Relaxed structures from a DFT study of an O vacancy near the interface of amorphous Al2O3 on SnO(001)

They can include metastable forms and reference structures, such as a clean host or a free molecule. Learned potentials proposed many of the starting structures, and made any amorphous part.

A reaction's end (Al50O122Sn48), relaxed in r2SCAN+rVV10:
220
Lattice="10.7281 0 0 0 10.7281 0 0 0 28.4067" pbc="T T T"
Sn 1.78 2.013 1.722
Sn 7.113 1.959 1.68
Sn 4.553 4.609 1.68
Sn 9.976 4.728 1.652
Sn 7.17 7.372 1.657
Sn 9.728 10.111 1.667
Sn 1.847 7.423 1.853
Sn 4.32 9.978 1.878
O 8.574 3.368 2.71
O 0.332 0.732 2.845
O 5.936 5.944 2.82
O 3.251 6.005 2.822
O 8.62 6.055 2.792
O 0.372 8.792 2.819
O 5.685 0.579 2.854
O 3.21 3.32 2.909
O 5.888 3.26 2.939
O 0.518 3.414 2.936
O 0.584 6.104 2.926
O 5.739 8.62 2.861
O 8.427 8.739 2.88
O 2.993 0.647 2.985
O 8.355 0.705 2.955
O 3.05 8.662 3.163
Sn 7.275 4.657 3.948
Sn 9.796 2.062 3.992
Sn 1.886 4.683 4.04
Sn 9.83 7.407 3.989
Sn 7.084 10.028 4.029
Sn 4.468 1.975 4.062
Sn 4.544 7.258 4.061
Sn 1.629 10.095 4.092
Sn 1.799 1.933 6.526
Sn 7.159 1.918 6.521
Sn 4.587 4.577 6.523
Sn 9.95 4.628 6.511
Sn 1.844 7.298 6.523
Sn 7.209 7.287 6.518
Sn 4.416 9.943 6.528
Sn 9.775 9.989 6.523
O 0.387 0.604 7.648
O 5.748 0.551 7.638
O 8.585 3.276 7.61
O 3.256 5.928 7.635
O 0.419 8.65 7.623
O 5.789 8.601 7.641
O 3.063 0.564 7.697
O 8.425 0.598 7.726
O 3.218 3.245 7.652
O 5.901 3.235 7.747
O 0.53 3.287 7.723
O 5.942 5.917 7.689
O 0.58 5.968 7.709
O 8.619 5.961 7.652
O 8.473 8.637 7.728
O 3.111 8.607 7.758
Sn 4.484 1.892 8.822
Sn 9.844 1.936 8.808
Sn 1.907 4.606 8.812
Sn 7.276 4.595 8.811
Sn 4.531 7.255 8.815
Sn 9.892 7.298 8.814
Sn 1.735 9.966 8.818
Sn 7.098 9.959 8.822
Sn 1.83 1.816 11.28
Sn 4.675 4.509 11.299
Sn 9.985 4.472 11.265
Sn 1.942 7.215 11.273
Sn 7.187 7.233 11.31
Sn 9.772 9.948 11.298
Sn 7.169 1.849 11.354
Sn 4.433 9.893 11.356
O 3.289 3.144 12.338
O 0.378 0.512 12.407
O 8.627 3.187 12.417
O 0.646 5.872 12.434
O 3.328 5.855 12.382
O 8.68 5.871 12.372
O 0.428 8.55 12.361
O 3.055 0.491 12.519
O 5.744 0.509 12.485
O 8.414 0.49 12.526
O 0.586 3.176 12.488
O 6.007 5.87 12.509
O 5.815 8.563 12.463
O 5.944 3.193 12.596
O 3.121 8.53 12.572
O 8.501 8.529 12.572
Sn 9.94 7.187 13.378
Sn 2.002 4.477 13.536
Sn 1.727 9.901 13.632
Sn 4.479 1.855 13.671
Sn 9.892 1.87 13.653
Sn 7.325 4.528 13.656
Sn 4.55 7.179 13.664
Sn 7.102 9.905 13.667
O 10.535 4.609 15.611
Al 10.457 6.569 15.913
O 1.569 6.308 16.094
Al 1.409 4.571 16.553
O 0.13 8.237 16.66
O 8.967 6.078 16.906
O 2.587 3.459 17.018
Al 1.967 7.801 16.981
Al 9.55 4.397 17.072
O 8.854 0.052 17.288
O 0.52 1.621 17.288
O 8.62 2.996 17.543
Al 3.746 9.675 17.534
Al 9.857 9.307 17.626
O 5.789 4.051 17.653
Al 2.15 1.98 17.789
O 3.294 0.62 17.851
Al 9.655 1.531 17.861
O 8.299 8.541 17.943
O 5.603 9.389 17.943
O 0.289 4.712 18.049
Al 7.292 10.208 18.15
Al 6.947 2.989 18.352
Al 8.342 6.85 18.368
O 4.335 6.683 18.48
O 6.684 1.243 18.672
O 1.699 7.107 18.671
O 6.734 6.644 18.896
Al 5.716 5.147 19.01
Al 5.5 7.909 18.968
O 3.066 9.277 19.148
O 10.681 9.441 19.208
Al 0.474 5.915 19.37
O 9.539 1.256 19.584
O 9.432 6.186 19.583
O 2.195 1.937 19.652
Al 3.203 6.162 19.695
Al 3.002 0.263 19.798
O 7.067 4.084 19.789
Al 1.543 8.572 19.941
O 7.637 10.112 19.942
O 1.867 5.007 20.19
Al 6.406 0.787 20.444
O 4.549 5.155 20.431
Al 9.495 10.084 20.437
O 4.544 0.588 20.634
O 5.648 8.388 20.702
Al 2.072 3.297 20.79
O 0.504 7.28 20.793
Al 9.946 2.038 21.057
O 2.957 7.342 21.052
O 1.853 10.002 21.086
O 8.902 8.476 21.296
O 6.221 2.301 21.409
Al 9.386 6.688 21.36
Al 7.188 9.004 21.524
O 0.547 3.05 21.583
Al 7.218 3.892 21.561
O 10.019 0.412 21.815
O 3.534 3.166 21.793
O 8.819 3.158 21.826
O 7.832 5.811 21.891
Al 4.423 7.916 21.913
Al 4.599 1.793 21.954
Al 1.453 6.43 22.087
O 6.838 10.686 22.091
Al 4.309 4.841 22.224
O 10.548 5.585 22.354
O 4.953 6.491 22.743
Al 2.063 9.486 22.744
Al 10.079 3.905 22.929
O 2.595 5.282 22.904
O 5.987 4.32 23.005
O 3.824 9.216 22.961
Al 6.699 6.344 23.144
O 6.875 8.239 23.094
O 1.457 7.852 23.237
Al 10.473 0.582 23.522
O 4.363 1.076 23.547
Al 7.365 0.607 23.607
O 1.329 10.618 23.844
O 10.47 2.297 23.927
O 7.266 2.264 24.122
O 8.93 10.68 24.124
O 9.087 4.398 24.348
Al 4.642 9.974 24.35
O 3.97 3.67 24.643
Al 2.626 4.82 24.634
Al 5.838 3.349 24.669
O 7.122 6.623 24.85
O 6.391 10.394 24.817
Al 1.418 7.446 24.944
Al 6.909 8.436 24.901
Al 3.707 1.828 25.087
O 1.044 4.294 25.21
O 5.11 8.402 25.255
Al 8.359 2.979 25.429
O 2.861 6.434 25.413
O 10.644 6.718 25.472
Al 0.458 2.535 25.581
O 3.573 10.606 25.627
O 2.07 1.832 25.698
Al 10.06 5.021 25.707
Al 1.655 0 25.814
O 1.394 8.912 25.822
O 5.267 2.029 25.881
O 6.951 4.018 25.901
Al 9.073 10.596 25.913
O 10.667 0.591 25.994
O 8.449 8.857 26.031
Al 4.295 7.2 26.296
Al 6.294 0.736 26.419
O 7.996 1.181 26.42
Al 7.038 5.702 26.352
O 9.822 3.316 26.457
Al 9.568 7.545 26.684
O 8.743 5.968 26.87
O 5.519 6.217 26.997
O 3.4 8.235 27.431
Al 3.861 9.988 27.383
Al 1.578 8.682 27.61
O 5.504 10.498 27.584
O 2.112 10.402 27.699
O 10.658 8.137 27.904

A reaction's end (Al50H2O122Sn48), relaxed in HSE06+D3(BJ):
222
Lattice="10.7281 0 0 0 10.7281 0 0 0 28.4067" pbc="T T T"
Sn 7.079 1.949 1.715
Sn 4.534 4.623 1.705
Sn 9.942 4.716 1.687
Sn 7.163 7.359 1.692
Sn 9.703 10.098 1.71
Sn 1.735 2.026 1.75
Sn 1.831 7.453 1.872
Sn 4.297 9.993 1.892
O 8.537 3.347 2.739
O 3.241 6.039 2.827
O 8.612 6.032 2.837
O 5.642 0.577 2.894
O 0.291 0.74 2.868
O 3.174 3.346 2.918
O 5.927 5.942 2.852
O 0.579 6.117 2.92
O 5.719 8.622 2.857
O 8.411 8.716 2.922
O 0.358 8.798 2.859
O 2.955 0.668 2.988
O 8.317 0.682 2.977
O 5.853 3.258 2.96
O 0.48 3.422 2.978
O 3.036 8.692 3.175
Sn 9.758 2.054 4.017
Sn 7.246 4.645 3.974
Sn 1.863 4.704 4.046
Sn 9.823 7.395 4.014
Sn 7.052 10.015 4.048
Sn 4.426 1.988 4.073
Sn 4.526 7.276 4.065
Sn 1.613 10.11 4.107
Sn 7.112 1.919 6.519
Sn 1.748 1.951 6.526
Sn 4.556 4.596 6.52
Sn 9.917 4.625 6.512
Sn 1.829 7.316 6.52
Sn 7.196 7.286 6.518
Sn 4.387 9.961 6.526
Sn 9.746 9.986 6.524
O 0.338 0.611 7.642
O 5.699 0.56 7.649
O 3.171 3.272 7.63
O 8.537 3.267 7.595
O 3.243 5.954 7.631
O 5.774 8.609 7.616
O 0.404 8.658 7.619
O 3.015 0.589 7.677
O 8.378 0.587 7.704
O 5.854 3.244 7.734
O 0.482 3.294 7.732
O 5.928 5.926 7.68
O 0.567 5.976 7.681
O 8.606 5.951 7.652
O 8.458 8.628 7.727
O 3.096 8.632 7.751
Sn 4.433 1.911 8.801
Sn 9.793 1.934 8.792
Sn 1.875 4.622 8.793
Sn 7.243 4.593 8.793
Sn 4.517 7.274 8.795
Sn 9.879 7.295 8.799
Sn 1.707 9.981 8.8
Sn 7.069 9.957 8.804
Sn 1.749 1.839 11.232
Sn 9.938 4.471 11.243
Sn 1.923 7.235 11.246
Sn 7.103 1.853 11.323
Sn 4.631 4.539 11.253
Sn 7.194 7.242 11.283
Sn 4.405 9.919 11.301
Sn 9.735 9.933 11.291
O 3.208 3.184 12.252
O 0.315 0.512 12.391
O 2.985 0.521 12.429
O 8.557 3.178 12.374
O 0.634 5.878 12.389
O 3.316 5.888 12.355
O 8.68 5.864 12.367
O 0.422 8.545 12.361
O 5.813 8.583 12.387
O 5.675 0.527 12.468
O 8.346 0.477 12.473
O 0.516 3.181 12.476
O 5.87 3.215 12.549
O 5.997 5.894 12.457
O 3.119 8.568 12.518
O 8.503 8.51 12.577
Sn 9.942 7.172 13.366
Sn 1.961 4.494 13.492
Sn 4.384 1.883 13.595
Sn 9.828 1.872 13.611
Sn 7.273 4.534 13.611
Sn 4.542 7.212 13.603
Sn 1.712 9.923 13.585
Sn 7.056 9.904 13.625
O 10.55 4.599 15.65
H 7.06 1.685 15.725
H 6.412 2.045 15.836
Al 10.47 6.557 15.921
O 1.581 6.304 16.108
Al 1.421 4.572 16.574
O 0.138 8.23 16.671
O 8.99 6.069 16.93
O 2.583 3.433 16.999
Al 1.972 7.797 16.994
Al 9.583 4.398 17.121
O 8.871 0.043 17.319
O 0.532 1.599 17.321
O 8.663 3 17.615
Al 3.757 9.659 17.559
O 5.82 4.029 17.689
Al 9.874 9.296 17.651
Al 2.162 1.967 17.799
O 3.304 0.605 17.864
Al 9.676 1.517 17.905
O 8.316 8.535 17.966
O 5.626 9.381 17.961
O 0.325 4.72 18.079
Al 7.314 10.201 18.185
Al 6.979 2.981 18.4
Al 8.365 6.846 18.388
O 4.362 6.679 18.498
O 6.716 1.236 18.714
O 1.725 7.108 18.686
O 6.757 6.632 18.903
Al 5.737 5.139 19.031
Al 5.529 7.899 18.981
O 3.089 9.277 19.171
O 10.7 9.427 19.226
Al 0.501 5.925 19.394
O 9.569 1.224 19.62
O 9.458 6.188 19.599
O 2.228 1.94 19.659
Al 3.226 6.168 19.711
Al 3.025 0.261 19.809
O 7.075 4.081 19.825
Al 1.569 8.571 19.954
O 7.659 10.1 19.969
O 1.892 5.016 20.213
O 4.562 5.149 20.436
Al 6.423 0.773 20.473
Al 9.522 10.074 20.458
O 4.562 0.592 20.646
O 5.676 8.377 20.711
Al 2.096 3.298 20.796
O 0.532 7.279 20.803
Al 9.975 2.013 21.088
O 2.983 7.342 21.064
O 1.876 9.998 21.093
O 8.924 8.465 21.312
O 6.246 2.285 21.435
Al 9.409 6.681 21.373
Al 7.213 8.997 21.532
O 0.567 3.047 21.573
Al 7.24 3.877 21.587
O 10.049 0.392 21.84
O 8.843 3.144 21.829
O 3.556 3.163 21.797
O 7.864 5.8 21.91
Al 4.453 7.91 21.919
Al 4.619 1.793 21.962
Al 1.483 6.419 22.085
O 6.848 10.671 22.103
Al 4.331 4.837 22.224
O 10.576 5.577 22.348
O 4.981 6.481 22.736
Al 2.088 9.469 22.743
Al 10.104 3.899 22.914
O 2.624 5.278 22.91
O 6.002 4.311 23.008
O 3.849 9.207 22.963
Al 6.72 6.343 23.139
O 6.889 8.232 23.094
O 1.488 7.837 23.238
O 4.384 1.07 23.549
Al 7.37 0.603 23.611
Al 10.493 0.565 23.551
O 1.352 10.599 23.839
O 10.498 2.291 23.906
O 7.283 2.258 24.126
O 8.931 10.677 24.115
O 9.116 4.387 24.335
Al 4.66 9.969 24.347
O 3.988 3.657 24.646
Al 2.653 4.813 24.634
Al 5.852 3.338 24.669
O 7.136 6.621 24.841
O 6.404 10.386 24.818
Al 1.45 7.431 24.939
Al 6.923 8.429 24.894
Al 3.725 1.816 25.083
O 1.07 4.287 25.201
O 5.129 8.4 25.257
Al 8.379 2.983 25.411
O 2.889 6.422 25.416
O 10.673 6.704 25.458
Al 0.482 2.534 25.551
O 3.592 10.603 25.618
O 2.084 1.818 25.683
Al 10.085 5.012 25.689
O 1.428 8.897 25.809
Al 1.672 10.715 25.793
O 10.676 0.569 25.941
O 5.283 2.024 25.879
O 6.972 4.016 25.889
Al 9.075 10.585 25.895
O 8.468 8.845 26.013
Al 7.06 5.7 26.337
Al 4.318 7.198 26.298
Al 6.303 0.727 26.417
O 8.007 1.16 26.425
O 9.846 3.303 26.434
Al 9.595 7.537 26.658
O 8.768 5.962 26.845
O 5.547 6.217 26.989
O 3.417 8.229 27.433
Al 3.87 9.983 27.37
Al 1.594 8.68 27.597
O 5.501 10.504 27.584
O 2.124 10.397 27.677
O 10.678 8.131 27.876

A reaction's end (Al50H2O122Sn48), relaxed in HSE06+D3(BJ):
222
Lattice="10.7281 0 0 0 10.7281 0 0 0 28.4067" pbc="T T T"
Sn 7.11 1.969 1.737
Sn 4.553 4.649 1.73
Sn 9.96 4.726 1.712
Sn 7.167 7.374 1.715
Sn 9.717 10.11 1.735
Sn 1.765 2.044 1.777
Sn 1.83 7.47 1.885
Sn 4.306 10.02 1.902
O 8.568 3.358 2.775
O 8.618 6.043 2.85
O 3.246 6.063 2.844
O 5.666 0.601 2.899
O 0.319 0.749 2.882
O 3.205 3.369 2.942
O 5.933 5.968 2.889
O 0.584 6.127 2.942
O 5.718 8.649 2.87
O 8.411 8.726 2.94
O 0.358 8.806 2.886
O 2.982 0.692 3.021
O 8.345 0.693 2.999
O 5.885 3.282 2.973
O 0.512 3.431 2.997
O 3.037 8.716 3.178
Sn 9.789 2.063 4.043
Sn 7.264 4.664 4.002
Sn 9.826 7.405 4.037
Sn 4.458 2.01 4.094
Sn 1.882 4.723 4.069
Sn 4.527 7.305 4.085
Sn 7.061 10.033 4.065
Sn 1.631 10.124 4.13
Sn 9.937 4.631 6.546
Sn 7.154 1.942 6.554
Sn 1.793 1.963 6.561
Sn 4.574 4.631 6.555
Sn 1.834 7.328 6.554
Sn 7.199 7.31 6.552
Sn 4.414 9.998 6.561
Sn 9.773 9.992 6.557
O 8.576 3.277 7.648
O 0.384 0.61 7.664
O 3.061 0.618 7.733
O 5.744 0.598 7.682
O 8.424 0.599 7.737
O 3.209 3.299 7.664
O 5.893 3.283 7.748
O 0.57 5.977 7.716
O 3.245 5.982 7.67
O 5.929 5.966 7.728
O 8.608 5.962 7.669
O 5.784 8.649 7.653
O 0.412 8.658 7.663
O 0.521 3.293 7.755
O 8.468 8.638 7.756
O 3.106 8.66 7.762
Sn 4.478 1.948 8.84
Sn 9.839 1.937 8.826
Sn 1.894 4.636 8.829
Sn 7.262 4.619 8.828
Sn 4.521 7.311 8.832
Sn 9.883 7.3 8.832
Sn 1.735 9.994 8.836
Sn 7.098 9.982 8.84
Sn 1.836 1.833 11.296
Sn 9.962 4.461 11.26
Sn 4.643 4.592 11.303
Sn 1.931 7.251 11.3
Sn 7.169 7.285 11.323
Sn 9.795 9.937 11.319
Sn 7.164 1.879 11.354
Sn 4.451 9.978 11.392
O 3.262 3.221 12.313
O 0.405 0.486 12.424
O 8.613 3.183 12.427
O 0.612 5.854 12.415
O 3.294 5.919 12.435
O 8.654 5.865 12.35
O 0.438 8.524 12.416
O 8.434 0.489 12.489
O 5.764 0.593 12.543
O 0.565 3.159 12.477
O 5.933 3.285 12.531
O 5.977 5.961 12.529
O 5.826 8.648 12.477
O 3.072 0.565 12.574
O 8.514 8.515 12.582
O 3.131 8.605 12.552
Sn 9.921 7.162 13.359
Sn 1.972 4.491 13.523
Sn 9.886 1.862 13.639
Sn 7.298 4.565 13.631
Sn 4.481 1.945 13.693
Sn 4.544 7.263 13.677
Sn 1.763 9.935 13.662
Sn 7.119 9.953 13.688
O 10.445 4.539 15.648
H 4.333 10.109 15.822
Al 10.361 6.498 15.885
O 1.459 6.235 16.078
H 2.944 8.578 16.408
Al 1.32 4.518 16.559
O 0.079 8.186 16.68
O 8.913 6.047 16.931
Al 1.809 7.665 17.011
O 2.572 3.521 17.068
Al 9.499 4.373 17.13
O 8.888 0.035 17.322
O 0.544 1.654 17.314
Al 3.997 9.962 17.4
O 8.615 2.954 17.598
O 5.806 4.02 17.668
Al 9.852 9.279 17.658
Al 2.157 2.05 17.848
O 3.384 0.787 17.935
Al 9.687 1.514 17.899
O 8.3 8.528 17.98
O 5.674 9.406 18.031
O 0.244 4.692 18.084
Al 7.337 10.199 18.2
Al 6.945 2.957 18.386
Al 8.331 6.839 18.394
O 4.333 6.687 18.466
O 6.702 1.217 18.704
O 1.701 7.049 18.668
O 6.724 6.626 18.904
O 2.975 9.327 18.856
Al 5.723 5.126 19.009
Al 5.498 7.899 18.97
O 10.696 9.414 19.214
Al 0.462 5.891 19.401
O 9.589 1.221 19.614
O 9.427 6.186 19.6
Al 3.007 0.261 19.733
O 2.154 1.94 19.699
Al 3.214 6.14 19.677
O 7.056 4.067 19.806
Al 1.594 8.561 19.88
O 7.682 10.111 19.982
O 1.868 5.008 20.214
O 4.541 5.13 20.406
Al 6.402 0.756 20.46
Al 9.531 10.064 20.458
O 4.539 0.564 20.616
O 5.666 8.384 20.695
Al 2.071 3.298 20.821
O 0.532 7.278 20.768
O 2.993 7.372 20.984
O 1.955 9.959 21.012
Al 9.979 2.002 21.088
O 8.919 8.46 21.316
O 6.218 2.272 21.412
Al 9.387 6.681 21.368
Al 7.206 8.995 21.523
O 0.546 3.061 21.602
Al 7.223 3.86 21.567
O 10.077 0.377 21.832
O 8.826 3.129 21.809
O 3.546 3.154 21.792
Al 4.592 1.766 21.935
O 7.848 5.79 21.894
Al 4.447 7.905 21.894
Al 1.463 6.415 22.052
O 6.808 10.66 22.095
Al 4.323 4.823 22.199
O 10.557 5.583 22.328
O 4.965 6.469 22.702
Al 2.093 9.465 22.69
Al 10.082 3.898 22.896
O 2.614 5.282 22.875
O 3.844 9.193 22.944
O 5.992 4.305 22.987
Al 6.702 6.329 23.12
O 6.873 8.219 23.077
O 1.488 7.835 23.198
O 4.365 1.056 23.527
Al 10.483 0.547 23.56
Al 7.346 0.595 23.595
O 1.359 10.591 23.79
O 10.456 2.279 23.897
O 7.269 2.252 24.103
O 8.904 10.655 24.083
O 9.098 4.388 24.314
Al 4.646 9.96 24.331
Al 5.841 3.332 24.65
O 3.975 3.654 24.621
Al 2.642 4.813 24.602
O 7.116 6.608 24.822
O 6.387 10.378 24.806
Al 1.44 7.429 24.904
Al 6.906 8.415 24.877
Al 3.712 1.81 25.059
O 1.057 4.283 25.158
O 5.114 8.391 25.24
Al 8.373 2.973 25.385
O 2.877 6.418 25.389
O 10.663 6.702 25.425
Al 0.471 2.537 25.519
O 3.582 10.599 25.602
O 2.067 1.81 25.652
Al 10.071 5.011 25.666
O 1.425 8.89 25.78
Al 1.668 10.703 25.762
O 10.662 0.539 25.874
O 5.27 2.018 25.855
O 6.964 4.005 25.869
Al 9.052 10.567 25.863
O 8.451 8.831 25.991
Al 7.047 5.689 26.32
Al 4.303 7.192 26.284
Al 6.29 0.723 26.4
O 7.997 1.149 26.399
O 9.841 3.298 26.41
Al 9.586 7.529 26.634
O 8.759 5.954 26.819
O 5.533 6.207 26.969
O 3.405 8.226 27.42
Al 3.855 9.982 27.359
Al 1.581 8.676 27.573
O 5.487 10.505 27.569
O 2.107 10.394 27.651
O 10.671 8.123 27.847

A reaction's end (Al50O122Sn48), relaxed in HSE06+D3(BJ):
220
Lattice="10.7281 0 0 0 10.7281 0 0 0 28.4067" pbc="T T T"
Sn 7.126 1.953 1.72
Sn 4.57 4.625 1.71
Sn 9.979 4.725 1.693
Sn 7.181 7.362 1.697
Sn 9.73 10.107 1.716
Sn 1.782 2.033 1.758
Sn 1.845 7.46 1.876
Sn 4.321 9.996 1.891
O 8.586 3.353 2.747
O 3.261 6.044 2.819
O 8.635 6.039 2.835
O 5.682 0.577 2.885
O 0.333 0.749 2.866
O 3.224 3.351 2.933
O 5.949 5.943 2.865
O 0.6 6.126 2.936
O 5.733 8.623 2.863
O 8.425 8.722 2.92
O 0.371 8.807 2.87
O 2.996 0.674 3.003
O 8.358 0.69 2.993
O 5.903 3.258 2.962
O 0.53 3.431 2.978
O 3.049 8.695 3.176
Sn 9.805 2.061 4.023
Sn 7.283 4.649 3.98
Sn 9.84 7.403 4.02
Sn 4.473 1.989 4.078
Sn 1.901 4.712 4.051
Sn 4.543 7.279 4.068
Sn 7.078 10.02 4.05
Sn 1.642 10.116 4.114
Sn 7.168 1.925 6.529
Sn 1.804 1.957 6.535
Sn 4.596 4.603 6.53
Sn 9.959 4.632 6.522
Sn 1.852 7.322 6.531
Sn 7.219 7.292 6.527
Sn 4.423 9.968 6.536
Sn 9.782 9.993 6.533
O 0.391 0.618 7.641
O 5.751 0.566 7.649
O 3.227 3.278 7.649
O 8.594 3.273 7.614
O 3.269 5.96 7.635
O 5.796 8.616 7.632
O 0.425 8.665 7.635
O 3.067 0.597 7.698
O 8.431 0.595 7.724
O 0.54 3.3 7.735
O 5.911 3.25 7.737
O 5.954 5.933 7.699
O 0.593 5.983 7.7
O 8.632 5.958 7.654
O 8.48 8.634 7.731
O 3.118 8.638 7.757
Sn 4.491 1.917 8.812
Sn 9.851 1.94 8.802
Sn 1.917 4.629 8.805
Sn 7.284 4.6 8.804
Sn 4.54 7.28 8.806
Sn 9.902 7.302 8.809
Sn 1.743 9.989 8.81
Sn 7.106 9.964 8.814
Sn 9.989 4.479 11.249
Sn 1.833 1.844 11.258
Sn 7.179 1.861 11.319
Sn 4.673 4.55 11.273
Sn 1.944 7.241 11.262
Sn 7.206 7.251 11.298
Sn 4.444 9.931 11.32
Sn 9.787 9.941 11.294
O 3.288 3.191 12.307
O 0.389 0.517 12.384
O 8.632 3.184 12.388
O 0.651 5.883 12.408
O 3.334 5.896 12.369
O 8.697 5.867 12.361
O 0.438 8.551 12.38
O 5.829 8.597 12.416
O 3.063 0.532 12.484
O 5.75 0.542 12.452
O 8.419 0.484 12.485
O 0.589 3.187 12.472
O 5.949 3.225 12.536
O 6.016 5.904 12.49
O 3.135 8.575 12.528
O 8.516 8.516 12.577
Sn 9.952 7.178 13.37
Sn 2.002 4.503 13.512
Sn 4.489 1.893 13.623
Sn 9.898 1.877 13.618
Sn 7.325 4.537 13.617
Sn 4.56 7.223 13.624
Sn 1.752 9.93 13.604
Sn 7.105 9.924 13.631
O 10.528 4.595 15.641
Al 10.448 6.552 15.921
O 1.557 6.298 16.112
Al 1.394 4.566 16.574
O 0.114 8.226 16.668
O 8.963 6.064 16.922
O 2.555 3.426 16.999
Al 1.947 7.792 16.994
Al 9.552 4.39 17.106
O 8.843 0.035 17.308
O 0.499 1.599 17.315
O 8.62 2.991 17.582
Al 9.846 9.291 17.645
Al 3.728 9.653 17.556
O 5.784 4.031 17.679
Al 2.129 1.96 17.797
O 3.268 0.597 17.86
Al 9.639 1.513 17.89
O 8.289 8.529 17.958
O 5.596 9.375 17.952
O 0.29 4.711 18.074
Al 7.285 10.194 18.172
Al 6.942 2.979 18.381
Al 8.337 6.84 18.38
O 4.331 6.675 18.493
O 6.684 1.232 18.693
O 1.695 7.103 18.684
O 6.728 6.629 18.895
Al 5.708 5.137 19.023
Al 5.498 7.895 18.975
O 3.063 9.269 19.169
O 10.672 9.427 19.22
Al 0.471 5.918 19.389
O 9.531 1.228 19.607
O 9.43 6.185 19.593
O 2.196 1.933 19.656
Al 3.198 6.163 19.708
Al 2.995 0.255 19.804
O 7.049 4.077 19.81
Al 1.54 8.566 19.95
O 7.628 10.098 19.956
O 1.863 5.01 20.205
O 4.535 5.146 20.432
Al 9.491 10.073 20.448
Al 6.395 0.771 20.457
O 4.535 0.588 20.636
O 5.647 8.373 20.704
Al 2.067 3.293 20.791
O 0.503 7.276 20.799
Al 9.944 2.014 21.074
O 2.954 7.336 21.061
O 1.848 9.993 21.089
O 8.894 8.464 21.303
O 6.218 2.283 21.419
Al 9.381 6.68 21.365
Al 7.184 8.995 21.523
O 0.538 3.045 21.566
Al 7.212 3.875 21.574
O 10.021 0.393 21.826
O 8.814 3.143 21.821
O 3.528 3.159 21.79
O 7.835 5.798 21.901
Al 4.425 7.905 21.914
Al 4.594 1.789 21.953
Al 1.454 6.416 22.082
O 6.823 10.671 22.093
Al 4.303 4.832 22.219
O 10.548 5.574 22.343
O 4.954 6.477 22.732
Al 2.062 9.464 22.738
Al 10.077 3.896 22.907
O 2.596 5.274 22.904
O 5.976 4.306 22.998
O 3.822 9.203 22.957
Al 6.694 6.34 23.132
O 6.862 8.23 23.086
O 1.462 7.833 23.234
Al 10.469 0.564 23.536
O 4.36 1.067 23.539
Al 7.348 0.601 23.601
O 1.325 10.595 23.832
O 10.472 2.288 23.901
O 7.259 2.255 24.116
O 8.909 10.674 24.106
O 9.092 4.385 24.329
Al 4.637 9.966 24.338
O 3.964 3.655 24.637
Al 2.627 4.81 24.628
Al 5.829 3.335 24.659
O 7.114 6.619 24.833
O 6.382 10.384 24.809
Al 1.426 7.428 24.936
Al 6.9 8.426 24.887
Al 3.701 1.814 25.073
O 1.046 4.283 25.197
O 5.106 8.398 25.25
Al 8.355 2.979 25.404
O 2.866 6.419 25.411
Al 0.457 2.529 25.546
O 10.65 6.701 25.454
O 3.568 10.6 25.61
O 2.06 1.815 25.675
Al 10.062 5.009 25.684
O 1.405 8.895 25.806
Al 1.649 10.712 25.788
O 10.653 0.568 25.942
O 5.26 2.021 25.869
O 6.948 4.014 25.88
Al 9.053 10.583 25.887
O 8.448 8.843 26.007
Al 7.037 5.697 26.329
Al 4.296 7.196 26.291
Al 6.281 0.726 26.405
O 7.984 1.158 26.414
O 9.821 3.3 26.428
Al 9.574 7.534 26.656
O 8.745 5.959 26.84
O 5.526 6.216 26.982
O 3.398 8.227 27.427
Al 3.85 9.98 27.361
Al 1.574 8.677 27.594
O 5.48 10.504 27.574
O 2.106 10.394 27.675
O 10.66 8.125 27.874
